formula  symmetry  case  theory  remark  result
the gas-phase reaction SiCl(CH3)3 + SiF(OH)(OSiH3)2 → Si(CH3)3(OSiF(OSiH3)2) + HCl  -  second reactant: a molecular model of a silanol beside a fluoride; surface modeled: silica  PBE0-D3(BJ)//ωB97X-D3(BJ)  not checked against measurements  H(TS) − H(separated reactants) at 298 K on the singlet (S = 0) surface 101.5 kJ mol⁻¹
α-cristobalite SiO2(101) with 4.9 single silanols per nm²  -  etch step (*NH)2(*O)SiF + HCl(g) → (*NH)(*O)SiClF···*NH2 (HCl adding across the Si-N back bond; NH in place of two of the site's O neighbours), 1.63 nm² cell  r²SCAN+rVV10  the saddle covers only part of the step  r(Si-Cl) at the TS, bond formed 2.80 Å; r(N-H) at the TS, bond formed 1.02 Å; Cl-H separation at the saddle point (bond broken in the reaction) 2.41 Å; ω_imag at the TS, lower bound on its absolute value 116 cm^-1
BN* + * → B* + N* on Ir(111), with * a surface site  -  -  harmonic transition-state theory on rev-vdW-DF2  this method missed its lab check on barriers  200 °C forward rate constant, log10(k/s⁻¹) 1.6; 300 °C forward rate constant, log10(k/s⁻¹) 3.6; 400 °C forward rate constant, log10(k/s⁻¹) 5.0; 300 °C reverse rate constant per site at unit coverages, log10(k/s⁻¹) 0.4
O₂ adsorption on hydroxylated hexagonal La₂O₃(0001), OH coverage 10.0 nm⁻²  -  molecular adsorption, coverage 0.83 nm⁻²  RPBE-D3//r²SCAN+rVV10  not checked against measurements; one of several forms of this termination; the surface is metastable, as it has a lower form  E_ads (negative for stable adsorption) -0.12 eV
Al,Si-codoped m-ZrO₂ (P21/c), 12.5% Al and 6.25% Si per cation site, compensating V_O on 3.12% of O sites  -  fully relaxed Zr₂₆Al₄Si₂O₆₂ supercell, one special quasi-random structure  HSE06 on r²SCAN+rVV10 geometries  not checked against measurements  theoretical band gap (counting any defect levels) 5.21 eV
clean Ge(001)-2×1  -  reaction SiH3CH3(g) → SiH2CH3* + H* (dissociative adsorption; SiH2CH3 goes to the Sn atom and H to the Ge atom) at neighbouring atoms of two dimers in one row (bare Ge and bare Sn), 2.56 nm² cell  HSE06-D3(BJ)//r²SCAN+rVV10  not checked against measurements  ΔE_ads before reaction (negative if bound) -0.64 eV; energy of the product relative to the separated reactants -1.12 eV
NbCl₄ → NbCl₃ + Cl (gas phase)  -  -  ωB97M-V//ωB97X-D3(BJ)  not checked against measurements  energy required to break the bond at T = 0 K 4.06 eV
antiparallel-stacked SnSe₂ bilayer in the AbC AcB configuration  -  under +4% biaxial strain, stacking listed bottom to top, anions in uppercase  HSE06 on r²SCAN+rVV10 geometries  not checked against measurements  theoretical band gap 1.34 eV
initially clean Au(100) after adsorption of 5.9 Br atoms per nm²  -  periodic surface cell, 1.34 nm² in area  RPBE//r²SCAN+rVV10  r2SCAN+rVV10 missed its lab check on level shifts  Φ 5.59 eV; work function change relative to the unmodified surface 0.74 eV
LaSi₂  I4₁/amd, #141  Vac_Si  RPBE  the same calculation in r2SCAN missed its lab check on diffusion in compounds  effective energy of formation of the defect at 300 °C, stoichiometric crystal 0.72 eV
amorphous InGaZnO_x (In/Ga/Zn molar ratio 4/1/1)  -  O atom (bonded to 1 In and 2 Zn; 2.97 Å from the defect) at interstitial H (charge +1; as a hydroxyl; nearest metals In at 2.7 Å, Ga at 2.7 Å, In at 2.7 Å, In at 2.8 Å and In at 2.9 Å)  r²SCAN  not checked against measurements; a learned potential made the glass; without the cell's charged background, about 0.2 eV higher per unit of positive charge; with the core hole its sign may differ  initial-state contribution to the O 1s binding energy shift from the average over O atoms in the defect-free film -0.28 eV; initial-state ΔBE(O 1s) vs. the same atom without the defect 0.05 eV
Zr3O  P6322  r2SCAN structure  LAK + Boltzmann transport with a constant mean free path  the same calculation in r2SCAN missed its lab check; a component's sign depends on the scattering that is assumed; so anisotropic that a polycrystal's value can lie far from the mean  ordinary low-field Hall coefficient RH for B ∥ a at 295 K (negative for electrons) -2.91 ×10⁻¹⁰ m³/C; RH (ordinary, B → 0, B ∥ c, T = 295 K, negative if electron-like) 8.76 ×10⁻¹⁰ m³/C; low-field ordinary Hall constant at 295 K, averaged over field directions (positive if hole-like) 0.983 ×10⁻¹⁰ m³/C